Computed values

TbFe2Ge2 (#139) was studied in r²SCAN (remark: metallic, and in good metals electrons carry most of the heat), where its Pugh's ductility index (B/G) equals 1.97, its speed of sound (longitudinal) equals 4.82 km/s, its vt equals 2.65 km/s, its average sound speed v_avg equals 2.96 km/s, its Debye temp. equals 344 K and its minimal lattice thermal conductivity (k_min) equals 0.86 W/(m K).

LaMg5In7 (#44) was studied in r²SCAN (remark: metallic, and in good metals electrons carry most of the heat), where its Pugh's ductility index (B/G) equals 2.46, its speed of sound (longitudinal) equals 3.62 km/s, its vt equals 1.86 km/s, its average sound speed v_avg equals 2.08 km/s, its Debye temp. equals 213 K and its minimal lattice thermal conductivity (k_min) equals 0.48 W/(m K).

Within r²SCAN, Ag2Ga2SeS3 (C2) is found to have a Pugh's ductility index (B/G) of 3.43, a speed of sound (longitudinal) of 4.27 km/s, a vt of 1.96 km/s, an average sound speed v_avg of 2.20 km/s, a Debye temp. of 233 K and a minimal lattice thermal conductivity (k_min) of 0.57 W/(m K).

Within r²SCAN, MgAg2Zn2 (C2/m) (remark: metallic, and in good metals electrons carry most of the heat) is found to have a Pugh's ductility index (B/G) of 4.01, a speed of sound (longitudinal) of 3.87 km/s, a vt of 1.67 km/s, an average sound speed v_avg of 1.89 km/s, a Debye temp. of 222 K and a minimal lattice thermal conductivity (k_min) of 0.63 W/(m K).

Within r²SCAN, Tb5Ru19P12 (#189) (remark: metallic, and in good metals electrons carry most of the heat) is found to have a Pugh's ductility index (B/G) of 2.34, a speed of sound (longitudinal) of 6.04 km/s, a vt of 3.15 km/s, an average sound speed v_avg of 3.53 km/s, a Debye temp. of 428 K and a minimal lattice thermal conductivity (k_min) of 1.1 W/(m K).

Within r²SCAN, Bi7Ta3O18 (#12) is found to have a Pugh's ductility index (B/G) of 1.60, a speed of sound (longitudinal) of 4.08 km/s, a vt of 2.38 km/s, an average sound speed v_avg of 2.64 km/s, a Debye temp. of 322 K and a minimal lattice thermal conductivity (k_min) of 0.82 W/(m K).

ZnAl2Se3S (#1) was studied in r²SCAN, where its Pugh's ductility index (B/G) equals 1.64, its speed of sound (longitudinal) equals 4.62 km/s, its vt equals 2.68 km/s, its average sound speed v_avg equals 2.98 km/s, its Debye temp. equals 310 K and its minimal lattice thermal conductivity (k_min) equals 0.68 W/(m K).

CuIrS2 (#12) was studied in r²SCAN, where its Pugh's ductility index (B/G) equals 2.72, its speed of sound (longitudinal) equals 4.80 km/s, its vt equals 2.38 km/s, its average sound speed v_avg equals 2.68 km/s, its Debye temp. equals 312 K and its minimal lattice thermal conductivity (k_min) equals 0.82 W/(m K).

Within r²SCAN, La3FeC4 (#12) (remark: metallic, and in good metals electrons carry most of the heat) is found to have a Pugh's ductility index (B/G) of 2.60, a speed of sound (longitudinal) of 4.66 km/s, a vt of 2.35 km/s, an average sound speed v_avg of 2.63 km/s, a Debye temp. of 303 K and a minimal lattice thermal conductivity (k_min) of 0.78 W/(m K).

In4AsSe3 (I4/mmm) was studied in r²SCAN+rVV10 (remark: metallic, and in good metals electrons carry most of the heat), where its Pugh's ductility index (B/G) equals 2.36, its speed of sound (longitudinal) equals 3.93 km/s, its vt equals 2.04 km/s, its average sound speed v_avg equals 2.29 km/s, its Debye temp. equals 236 K and its minimal lattice thermal conductivity (k_min) equals 0.54 W/(m K).

Within r²SCAN+rVV10, SrAl2Te4 (#97) is found to have a Pugh's ductility index (B/G) of 1.62, a speed of sound (longitudinal) of 3.37 km/s, a vt of 1.96 km/s, an average sound speed v_avg of 2.18 km/s, a Debye temp. of 202 K and a minimal lattice thermal conductivity (k_min) of 0.39 W/(m K).

Within r²SCAN, Mg3RhCu (Cmcm) (remark: metallic, and in good metals electrons carry most of the heat) is found to have a Pugh's ductility index (B/G) of 2.06, a speed of sound (longitudinal) of 4.99 km/s, a vt of 2.71 km/s, an average sound speed v_avg of 3.02 km/s, a Debye temp. of 356 K and a minimal lattice thermal conductivity (k_min) of 0.90 W/(m K).